Crystal; Case; Method; Remark; Result
GaAs(110) (clean surface); "C atom (in C4H10Ga; bonded to 2 H, C and Ga; one of 2 alike) of reacted GaEt3 (split into C4H10Ga (on As) and C2H5 (on Ga)), coverage 0.74 per nm²"; r2SCAN ΔSCF on r2SCAN+rVV10 geometries; "not checked against measurements; other products may be lower"; "core-level C 1s binding-energy shift relative to C bonded to 2 H, C and Ga in gaseous GaEt3 -0.65 eV; C 1s core-level binding energy shift, initial-state term, relative to C bonded to 2 H, C and Ga in triethylgallium vapor 0.98 eV; final-state (screening) part of the C 1s shift (relative to C bonded to 2 H, C and Ga in gaseous GaEt3) -1.63 eV"
HfO2 (amorphous, 6.7 surface F per nm²); "C atom (bonded to 3 H and C; C-C 1.52 Å) of intact adsorbed Ru(EtCp)2, coverage 0.84 per nm²"; PBEsol ΔSCF on r2SCAN+rVV10 geometries; "not checked against measurements; one small patch, and a learned potential made the glass; the surface is metastable, as it has a lower form"; core-level C 1s binding-energy shift (relative to C bonded to 3 H and C in gaseous Ru(EtCp)2) -0.33 eV
Ge(100)-(2×1), with one OH and one H on each dimer, and every OH on the same side of the row; "C atom (in CH3; bonded to 3 H, and to Ge of the surface) of reacted InMe3 (split into C2H6In (on O) and CH3 (on Ge)), coverage 0.78 per nm²"; r2SCAN ΔSCF on r2SCAN+rVV10 geometries; "not checked against measurements; other products may be lower"; "C 1s XPS chemical shift vs. gas-phase In(CH3)3 (C bonded to 3 H and In) -0.51 eV; initial-state C 1s binding energy shift vs. C bonded to 3 H and In in gas-phase InMe3 1.28 eV; final-state (screening) part of the C 1s shift relative to C bonded to 3 H and In in gaseous InMe3 -1.79 eV"
bare β-Si3N4 (0001) surface; "C atom (in C2H6N; bonded to 3 H and N; 2.3 Å above the adsorbate-free surface's top heavy atom) of reacted Ti(NMe2)4 (split into C6H18N3Ti (on N and Si) and C2H6N (on Si)), coverage 0.67 per nm²"; HSE06 ΔSCF on r2SCAN+rVV10 geometries; "not checked against measurements; the surface is metastable, as it has a lower form; other products may be lower"; C 1s core-level shift vs. C bonded to 3 H and N in gas-phase Ti(NMe2)4, averaged over 8 such atoms 0.16 eV
surface-hydroxylated bixbyite-structured Y2O3(111) bearing 3.1 bridge-bonded OH per nm²; "C atom (in C5H7O2; bonded to 3 H and C; one of 2 alike) of reacted acetylacetone (enol) (split into C5H7O2 (on Y) and H (on O)), coverage 0.52 per nm²"; r2SCAN ΔSCF on r2SCAN+rVV10 geometries; "not checked against measurements; other products may be lower"; "C 1s core-level shift relative to C bonded to 3 H and C in gas-phase Hacac, averaged over 2 such atoms -1.51 eV; initial-state part of the C 1s shift (relative to C bonded to 3 H and C in gaseous Hacac, a mean over 2 such atoms) -0.30 eV; final-state (screening) part of the C 1s shift (relative to C bonded to 3 H and C in gaseous Hacac, a mean over 2 such atoms) -1.21 eV"
GaN(10-10) (clean surface); "C atom (in C4H10AlO; bonded to 3 H and Al) of reacted AlMe2(OiPr) (split into C4H10AlO (on Ga and N) and CH3 (on Ga)), coverage 1.01 per nm²"; PBEsol ΔSCF on r2SCAN+rVV10 geometries; "not checked against measurements; other products may be lower"; C 1s binding energy shift relative to C bonded to 3 H and Al in gas-phase AlMe2(OiPr) -0.80 eV
bare β-Ga2O3 (010) surface; "C atom (in C4F5; bonded to F and C, and to O of the surface) of reacted hexafluorobutadiene (split into F (on Ga) and C4F5 (on Ga and O)), coverage 0.73 per nm²"; r2SCAN ΔSCF on r2SCAN+rVV10 geometries; "not checked against measurements; the surface is metastable, as it has a lower form; other products may be lower; less sure, as electrons probably drifted into a level that the hole pulls down"; "C 1s binding energy shift relative to C bonded to 2 F and C in gas-phase C4F6 -0.79 eV; C 1s BE shift due to final-state effects (ref. C bound to 2 F and C in C4F6 vapour) -1.52 eV"
nitrided SiO2 on the polar faces of 4H-SiC; "C atom (bonded to 2 H at 1.08 to 1.10 Å and 2 Si at 1.96 to 1.99 Å; bonded to the added H; 0.7 Å into the amorphous SiO2 from the interface at the Si face (0001) of 4H-SiC) at interstitial H (charge +1; 1.1 Å into the amorphous SiO2 from the interface at the Si face (0001) of 4H-SiC) in a stack"; PBEsol ΔSCF on HSE06 geometries; "atoms' shifts narrowly missed their lab check; one small model of the interface"; "C 1s chemical shift relative to the same atom in the absence of the defect 0.40 eV; initial-state term of ΔEB(C 1s) relative to the same atom in the defect-free model -0.07 eV; final-state (screening) contribution to the C 1s binding energy shift relative to the same atom in the defect-free structure 0.47 eV"